Calculations on SnPbO3 [C2/m] with rev-vdW-DF2 yield a median ħω of optical transitions of 5.986 eV and an energy per atom referenced to the Fd-3m structure of -83.03 meV/atom.